Computed values

According to AM05, a Cd atom occupying an Au lattice site (Cd$_\text{Au}$) in orthorhombic AuY$_2$ [Pnma, No. 62] (1 in 8) (remark: doubtful: it includes the strain energy of another functional's geometry) has a substitution energy of 1.3 eV.
At the DFT (r2SCAN) level, a C atom occupying a S lattice site (C$_\text{S}$) (4-fold site) in hexagonal trivanadium tetrasulfide [P6$_3$/m, No. 176] (1 in 16) shows a substitution energy of 3.2 eV.
At the DFT-PBEsol level, a neutral vacant Pt site (Va$_\text{Pt}$) in tetragonal FePtRh$_2$ [P4/mmm, No. 123] (32-atom cell, from the pure elements) shows an E$_f$ of 2.8 eV.
At the hybrid DFT (HSE06) level, a (100) slab of tetragonal InPdZr$_6$ [I4/mmm, No. 139] (8.8 Å film) shows a computed E$_g$ of 0.0 eV.
According to optB88-vdW, rhombohedral AlAuS$_2$ [R$\bar{3}$m, No. 166] has an orientationally averaged effective hole mass (harmonic average) of 0.636 mₑ.
According to SG4, a Cl atom occupying a F lattice site (Cl$_\text{F}$) (3-fold site) in rhombohedral B$_3$Be$_3$F$_4$LiO$_9$Sr$_3$ [R3m, No. 160] (1 in 8) has a substitution energy of 4.2 eV.
According to MACE-MPA-0 (machine-learned potential), tetragonal BeN$_2$OSr$_3$ [P4/mmm, No. 123] has a cell volume per atom of 17 Å³ per atom.
At the DFT (r2SCAN) level, cubic AlPt$_3$ [Pm$\bar{3}$m, No. 221] shows a VRH Poisson's ratio of 0.321, a speed of sound (longitudinal, polycrystalline) of 4.721 km/s, a transverse wave speed c$_T$ in a polycrystalline solid of 2.425 km/s and a Debye temperature derived from elastic moduli of 329.9 K.
At the DFT (r2SCAN) level, a neutral vacant N site (Va$_\text{N}$) (site 3 of 3) in rhombohedral ordered In$_{0.6}$Al$_{0.4}$N [R$\bar{3}$m, No. 166] (40-atom cell, from the pure elements) shows an E$_f$ of 3.2 eV.
According to DFT (r2SCAN), the (100) surface of NbPt2 [Immm] (7.0 Å film) has an electronic density of states near the Fermi level (within about 0.2 eV) of 0.824 states/eV per atom.
At the DFT-PBEsol level, a (110) slab of tetragonal Fe$_2$Mn$_5$Ni$_3$ [P4/mmm, No. 123] (8.1 Å film) (remark: doubtful) shows a net magnetic moment μ of 1.6 μB/atom.
At the DFT (r2SCAN) level, neutral Pt on the Au site (Pt$_\text{Au}$) in trigonal Au$_3$Pt$_2$Y$_3$ [P31m, No. 157] (24-atom cell, from the pure elements) shows an E$_f$ of -0.4 eV.
At the vdW-DF2 level, a sheet of Hf2ZrTaSe8 [Pm] (1 layer) shows an electronic density of states near the Fermi level (within about 0.2 eV) of 0.332 states/eV per atom.
According to DFT (LDA), the (010) surface of Ti2Se3 [P21/m] (8.8 Å film) has an electronic density of states near the Fermi level (within about 0.2 eV) of 0.630 states/eV per atom.
At the MACE-MPA-0 (machine-learned potential) level, tetragonal BNb$_4$Si [P4/mcc, No. 124] shows a cell volume per atom of 15 Å³ per atom.
According to rVV10, CoNi3Pt4Se16 [P1] has a formation energy of -0.3 eV/atom.